zinc-blende SiGe in F-43m, vacancy of Si next to interstitial H, an ordered alloy, charge 0, spin 1/2, about Cs symmetry, nucleus: Ge with 3 Si at 2.39 to 2.40 Å, with the most spin by DD-PBE0 on HSE06 geometries (remark: the isotropic part lacks core polarization) => isotropic ⁷³Ge hyperfine constant -132 MHz, anisotropic ⁷³Ge hyperfine coupling constant b (A∥ = a + 2b) -18.5 MHz
germanium (Ge), N(Ge), at the measured lattice, charge 0, spin 1/2, about C3v symmetry, nucleus: Ge with 4 Ge at 2.45 to 2.47 Å, 6.35 Å from the atom with the most spin, mean of 6 alike by PBEsol on HSE06 geometries (remark: probably depends on the cell's size; sensitive to the k-mesh; the isotropic part lacks core polarization) => isotropic ⁷³Ge hyperfine constant -12.5 MHz, anisotropic ⁷³Ge hyperfine coupling constant b (A∥ = a + 2b) -0.32 MHz
rutile germanium(IV) oxide, V(O), charge +1, spin 1/2, about C2v symmetry, nucleus: Ge with 6 O at 1.87 to 1.91 Å, 3.42 Å from the atom with the most spin, mean of 4 alike by HSE (remark: this charge is never the stable one; the isotropic part lacks core polarization) => isotropic ⁷³Ge hyperfine constant -10.6 MHz, anisotropic ⁷³Ge hyperfine coupling constant b (A∥ = a + 2b) -0.27 MHz